Within r²SCAN+rVV10, initially bare GaAs(110), after adsorbing 1.5 Br per nm² (1.35 nm² cell) is found to have a number of broken back bonds per cell of 0.